Calculated properties

HSE run on rhombohedral Cd₄Te₃Se in R3m, #160, In on the Cd site (In_Cd), Wyckoff site 3a, x = 0, y = 0, z = 0.74 finished: donor level (+/0) above Ev = 1.18 eV, donor level (+/0) below Ec = 0.01 eV
r²SCAN run on beta-MgMoO₄, neutral O-site vacancy (V_O), Wyckoff position 8j (0.14, 0.36, 0.61), O-rich limit finished: unrelaxed defect formation energy = 5.46 eV, change in total magnetic moment = 0.0 Bohr magnetons
r2SCAN with HSE06 band edges run on Sr3O(CO4) in I4/mcm, Na on Sr's site, site 8h at 0.18 0.68 0 (remark: further charges may be stable) finished: transition level (+/−) above Ev = 0.97 eV, transition level (+/−) below Ec = 5.61 eV
r²SCAN run on Na5Al3F14 in P4/mnc, (100) surface, ending in 2 Na over half a plane of F and 2 F finished: energy of filled surface states above the top of the valence band = 0.73 eV, isotropic surface stress f (tensile positive) = -0.2 N/m
r2SCAN with HSE06 band edges run on orthorhombic Zn₇P₁₀ in Fdd2, #43, P-site vacancy (V_P), 16b position, fractional coordinates 0.04, 0.44, 0.86 (remark: further charges may be stable) finished: zero-phonon line (ZPL) for electron capture at q = +1 = 1.06 eV, relaxation energy for electron capture in charge state +1 = 0.71 eV, average phonon energy ⟨ħω⟩ for electron trapping at a defect of charge +1 = 18 meV, S (Huang–Rhys, lower bound) for e⁻ capture at q = +1 = 39.7, classical electron capture barrier for charge state +1 = 0.04 eV
HSE run on monoclinic Ag₂CdSnTe₃S(010) surface in Cm, #8, top layer CdSnTeS, then Ag, from the bulk band edges finished: electron affinity (EA) = 4.68 eV
r2SCAN+rVV10 run on monoclinic MnSb2S4 in C2/m, (100) surface, ending in Sb over 2 S finished: bulk CBM minus lowest unoccupied surface-state energy = 0.80 eV, isotropic surface stress f (tensile positive) = 0.6 N/m
r²SCAN run on CdP2 in Pna21, neutral Cd vacancy, Cd-rich finished: unrelaxed defect formation energy = 3.15 eV, change in total magnetic moment = 0.0 Bohr magnetons